orthorhombic BaLiMgNaP2 (space group No. 26)
functional: r2SCAN
magnetic moment: 0.00 μB/atom

triclinic Ca4CrO12TiV2 (space group No. 2)
functional: r²SCAN+U
incompressibility: 190 GPa

trigonal LiMg7RbSe2Te6 (space group No. 156)
functional: HSEsol
formation energy: -1.09 eV per atom

tetragonal Ba2MoO5 (space group No. 108)
functional: r²SCAN, of the electrons alone, at long wavelengths
Δn: 0.061
real part of the refractive index: 1.937

K3(O2)Br (space group P4/mmm)
functional: r²SCAN+rVV10
magnetic moment: 0.00 μB/atom

tetragonal Al4Zn (space group No. 87)
functional: revTPSS
calculated VBM–CBM gap: 0.00 eV

NbB2 (space group I41/amd)
functional: LDA
G: 225 GPa
modulus of elasticity: 547 GPa
experiment: NbB2 (P6/mmm): Young's modulus = 630 GPa

monoclinic ClF2V (space group No. 12)
functional: r²SCAN+U+rVV10
magnetic moment: 0.00 μB/atom